DFT results

one-shot HSE06 on r²SCAN+rVV10 orbitals and geometries gives a free-standing (101) film of 4 cation layers cut from polar orthorhombic (Pca21) HfO2 (polar axis c, with 3 H2O taken up on each face and 1 × (H⁺ taken off on the positive face and H⁺ added on the negative face) per 36 Å² cell) (remark: not checked against measurements; the bare film is only metastable) an energy change from the bare film (per cell, taking up H2O, negative if favorable) of -8.292 eV.
r²SCAN on r²SCAN+rVV10 geometries gives a free-standing (100) film of 8 cation layers cut from tetragonal (P42/nmc) Hf0.5Zr0.5O2 (indexed on a 3.6 × 3.6 × 5.2 Å cell, Hf and Zr in alternate planes, with 3 H2O taken up on each face per 37 Å² cell) (remark: the same calculation in r2SCAN+rVV10 missed its lab check; the bare film is only metastable; it may have no barrier to the lower form; only metastable) an energy change from the bare film (per H2O taken up, negative if favorable) of -1.458 eV.